Computed values

Formula; Symmetry; System; Functional; Remark; Highest optical phonon frequency at Γ [cm⁻¹]
Zr3Ti3Te4; Amm2; -1% uniaxial strain along [100]; rVV10; without LO-TO splitting; 242
TeO3; R-3c, rhombohedral; pressure: 2 GPa; PET-OMAD-S (machine-learned potential); without LO-TO splitting; 741
LuMo5; P4/mmm, tetragonal; uniaxially strained by +1% along [100], zero transverse strain; DFT-r2SCAN; without LO-TO splitting; 262
Al5AsSb4; R3m, rhombohedral; pressure: 3 GPa; DFT-PBEsol; without LO-TO splitting; 371
MgHfFe4; F-43m, cubic; -; DFT-PBEsol; without LO-TO splitting; 350
AuCu2PSe4; I-42m, tetragonal; at the lattice parameters of AgCu2PSe4; PET-MAD-S 1.6+D3(BJ) (machine-learned potential); without LO-TO splitting; 352
NbIr4; I4/m; -; DFT-r2SCAN; without LO-TO splitting; 193
Ba2ZrTiN4; P4mm, tetragonal; +2.4% biaxial strain parallel to (001), zero out-of-plane strain; DFT-PBEsol; without LO-TO splitting; 762
W7Ir; C2/m, monoclinic; -; DFT-PBEsol; without LO-TO splitting; 214
CaZrPbO5; P-1; +2.4% uniaxial strain along [100]; DFT-r2SCAN; without LO-TO splitting; 699
In2TiF6; C2/m, monoclinic; -; DFT-PBEsol; without LO-TO splitting; 574
Mn2FeAl; P4/mmm, tetragonal; at the lattice parameters of Mn2FeGa; HISS; "doubtful: it relaxed to a cell whose proportions differ from the given one's by over 8%; without LO-TO splitting"; 305
RuCo2Ga; Fm-3m, cubic; at the lattice parameters of FeCo2Ga; DFT-HSE06; without LO-TO splitting; 253
CaPdZn6; P4/mmm, tetragonal; -; DFT-HSE06; without LO-TO splitting; 197
Hf3TaNi2; Fmm2, orthorhombic; -; DFT-PBEsol; without LO-TO splitting; 262
Ca2IrO3; Immm, orthorhombic; -; SevenNet-0 (machine-learned potential); without LO-TO splitting; 724
Nb2MoIr; Fm-3m, cubic; -; DFT-PBEsol; without LO-TO splitting; 215
BaCdO2; Pnma, orthorhombic; at the lattice parameters of SrCdO2; DFT-r2SCAN; without LO-TO splitting; 554
Ag3SO4F; P-43m; -; SevenNet-0 (machine-learned potential); without LO-TO splitting; 965
HgBe3S3Se; R3m, rhombohedral; -; DFT-r2SCAN; without LO-TO splitting; 646
GaPS2TeSe; P1; on the lattice of AlPS2TeSe; DFT-PBEsol; without LO-TO splitting; 501
NiGe; P63/mmc; on the lattice of NiSn; BEEF-vdW; without LO-TO splitting; 207
InGaPSb; P3m1; +4.5% shear strain between [0001] and [1-100]; DFT-r2SCAN; without LO-TO splitting; 329
KInMo2O8; P-3m1; -; DFT-r2SCAN; without LO-TO splitting; 984